crystal  symmetry  method  remark  result  lab value
Lu4AlSiNO8  P21/c  PBEsol  -  density 7.802 g/cm³; mean distance to the nearest neighbour 1.897 Å; lattice constant a 7.422 Å; lattice constant b 10.20 Å; lattice constant c 10.69 Å; β of the conventional cell 109.2 °  -
Co4AuSn5  P4/mmm  r2SCAN  -  density 10.11 g/cm³; mean distance to the nearest neighbour 2.748 Å; lattice constant a 3.124 Å; lattice constant c 17.28 Å; mean distance from the Sn site to its first shell of neighbours 2.727 Å  -
CuBiTe3  Cmc2_1  PBEsol  -  density 6.953 g/cm³; mean distance to the nearest neighbour 2.690 Å; lattice constant a 4.385 Å; lattice constant b 19.51 Å; lattice constant c 7.319 Å; mean distance from the Bi site to its 6 nearest neighbours 3.140 Å  -
Y2Ag2ZrSnS8  C2/m  HSE06  -  density 4.277 g/cm³; mean distance to the nearest neighbour 2.572 Å; lattice constant a 13.35 Å; lattice constant b 7.927 Å; lattice constant c 7.675 Å; β of the conventional cell 124.7 °  -
Nb3Ru2Mo3  Immm  r2SCAN  -  density 9.989 g/cm³; mean distance to the nearest neighbour 2.678 Å; lattice constant a 3.167 Å; lattice constant b 4.505 Å; lattice constant c 17.91 Å; mean distance from the Ru site to its 14 nearest neighbours 2.899 Å  -
CaPtPd2  P4/mmm  r2SCAN  -  density 10.95 g/cm³; mean distance to the nearest neighbour 2.867 Å; lattice constant a 4.136 Å; lattice constant c 3.973 Å; mean distance from the Ca site to its 12 nearest neighbours 2.886 Å  -
Na2AlF5  Immm  PBEsol  -  density 2.828 g/cm³; mean distance to the nearest neighbour 1.944 Å; lattice constant a 3.628 Å; lattice constant b 5.356 Å; lattice constant c 10.15 Å; mean distance from the Na site to its 6 nearest neighbours 2.352 Å  -
Cr5Al2CN2  R-3m  r2SCAN  not the ground state  density 5.374 g/cm³; mean distance to the nearest neighbour 2.126 Å; lattice constant a 2.877 Å; lattice constant c 45.76 Å; mean distance from the Cr site to its first shell of neighbours 2.013 Å  -
ScPd6Si2  P-62m  r2SCAN  -  density 9.175 g/cm³; mean distance to the nearest neighbour 2.532 Å; lattice constant a 7.109 Å; lattice constant c 3.059 Å; mean distance from the Si site to its 11 nearest neighbours 2.712 Å  -
ordered Cd0.75Mg0.25S  R-3m  r2SCAN  -  density 5.168 g/cm³; mean distance to the nearest neighbour 2.687 Å; lattice constant a 3.815 Å; lattice constant c 37.45 Å; mean distance from the Mg site to its 6 nearest neighbours 2.636 Å  -
ordered SrCd0.5Zn0.5OSe  P3m1  HSE06  -  density 5.124 g/cm³; mean distance to the nearest neighbour 2.261 Å; lattice constant a 4.067 Å; lattice constant c 12.28 Å; mean distance from the Se site to its 3 nearest neighbours 2.584 Å  -
RaSrSTe  R3m  HSE06  -  density 5.370 g/cm³; mean distance to the nearest neighbour 3.231 Å; lattice constant a 4.674 Å; lattice constant c 23.21 Å; mean distance from the Ra site to its 6 nearest neighbours 3.411 Å  -
AlMo3  Fm-3m  r2SCAN  -  density 8.521 g/cm³; mean distance to the nearest neighbour 2.711 Å; lattice constant a 6.261 Å; mean distance from the Al site to its 8 nearest neighbours 2.711 Å  AlMo3 (Pm-3n): density 8.619 g/cm³ (X-ray)
Ga3N2As  I-4m2  r2SCAN  -  density 5.935 g/cm³; mean distance to the nearest neighbour 2.068 Å; lattice constant a 3.477 Å; lattice constant c 14.45 Å; mean distance from the Ga site to its first shell of neighbours 2.016 Å  -
Pb2BiI  R-3m  r2SCAN  -  density 8.264 g/cm³; mean distance to the nearest neighbour 3.281 Å; lattice constant a 4.718 Å; lattice constant c 23.47 Å; mean distance from the Pb site to its 6 nearest neighbours 3.360 Å  -
MnZnF4  P-1  HSE06  not the ground state  density 4.412 g/cm³; mean distance to the nearest neighbour 2.036 Å; lattice constant a 7.160 Å; lattice constant b 7.156 Å; lattice constant c 7.530 Å  -
Ni7Ag2  P-62m  PBEsol  -  density 9.607 g/cm³; mean distance to the nearest neighbour 2.413 Å; lattice constant a 7.032 Å; lattice constant c 2.529 Å; mean distance from the Ag site to its 11 nearest neighbours 2.592 Å  -
Fe5Pt4Co  P4/mmm  r2SCAN  -  density 13.82 g/cm³; mean distance to the nearest neighbour 2.608 Å; lattice constant a 2.752 Å; lattice constant c 17.74 Å; mean distance from the Co site to its 12 nearest neighbours 2.551 Å  -
Cd4SnSe5  R-3m  r2SCAN  -  density 6.714 g/cm³; mean distance to the nearest neighbour 2.860 Å; lattice constant a 4.071 Å; lattice constant c 49.78 Å; mean distance from the Cd site to its 6 nearest neighbours 2.857 Å  -
Ba2GeO4 (barium orthogermanate)  Ama2  r2SCAN  -  density 5.436 g/cm³; mean distance to the nearest neighbour 1.995 Å; lattice constant a 8.200 Å; lattice constant b 10.07 Å; lattice constant c 6.089 Å  Ba2GeO4 (orthorhombic, Pnma): density 5.71 g/cm³
CuIrNiAl  Pmmm  PBEsol  -  density 11.58 g/cm³; mean distance to the nearest neighbour 2.507 Å; lattice constant a 2.976 Å; lattice constant b 4.036 Å; lattice constant c 4.076 Å; mean distance from the Cu site to its 14 nearest neighbours 2.682 Å  -
K2S5  C2/m  r2SCAN  -  density 2.269 g/cm³; mean distance to the nearest neighbour 2.438 Å; lattice constant a 10.33 Å; lattice constant b 7.815 Å; lattice constant c 4.726 Å; β of the conventional cell 113.8 °  K2S5 (P212121): density 2.13 g/cm³
BaAg2SbSi  I4mm  r2SCAN  -  density 6.821 g/cm³; mean distance to the nearest neighbour 2.809 Å; lattice constant a 4.671 Å; lattice constant c 11.22 Å; mean distance from the Sb site to its 5 nearest neighbours 2.871 Å  -
Mn2IrO4  P2/m  r2SCAN  -  density 7.800 g/cm³; mean distance to the nearest neighbour 2.054 Å  -